BiSb3Se6 (R3m), +0.75% shear, axes [1-100] and [0001]
functional: r²SCAN+D3(BJ)
calculated band gap: 0.26 eV

WSnC2 (P3m1)
functional: DFT (PBE)
calculated band gap: 0.00 eV